Simulation summary

Formula & Case & Method & Remark & Energy relative to the polar form [meV per 8-atom cell] \\
\hline
monolayer of NbOI₂-type NbOClI (Cl and I on alternate bridges, with the metals paired across Cl) & in a form with the metals paired across the other halogen, from a polar start, on its own relaxed lattice & DFT (PBEsol) & not checked against measurements & 107.07 \\